DFT results

Si vacancy near the interface of SiO₂ on the (0001) and (000-1) faces of 4H-SiC, 1.3 Å into the 4H-SiC from interface 2, the C face, (000-1), of 4H-SiC against SiO2, at a site bonded to 4 C
functional: HISS
remark: one site in one model; a metastable level in HSE06; the defect moves or rebonds away from this site; the same calculation in HSE06 missed its lab check
transition level above valence band of 4H-SiC (+1/0): 3.09 eV
transition level above valence band of 4H-SiC (0/-1): 2.80 eV

monoclinic hafnium oxide (space group No. 14), carbon substitutional on oxygen (C_O), charge -1, spin 1/2, on the O site with 4 Hf at a mean 2.20 Å, about C1 symmetry, nucleus: Hf with 6 O at 2.05 to 2.29 Å and 1 C at 2.18 Å, 2.18 Å from the atom with the most spin
functional: r2SCAN on HSE06 geometries
remark: this charge is never the stable one; the isotropic part lacks core polarization
isotropic ¹⁷⁷Hf hyperfine coupling a: 31.7 MHz
axial ¹⁷⁷Hf hyperfine coupling b (A∥ = a + 2b): 5.25 MHz